First-principles data

| compound | symmetry | system | method | remark | result |
|---|---|---|---|---|---|
| Sc-Co-Ga-Sn compound Sc₃CoGa₃Sn₂ | P6̄2m | - | MACE-MPA-0 (machine-learned potential) | - | volume 19.3 Å³/atom |
| CoAsS | Pmn21 | O substituting for S, 1 in 8 | PBEsol | - | substitution energy 0.14 eV |
| YAuOSe | Cmme | N substituting for O, 1 in 8 | PBEsol | - | substitution energy 4.35 eV |
| scandium rhodium nickel boride ScRh₂NiB | P4/mmm | Mn substitutional on Rh, site fraction 1/12 | HSE06 | doubtful: it includes the strain energy of another functional's geometry | substitution energy 2.46 eV |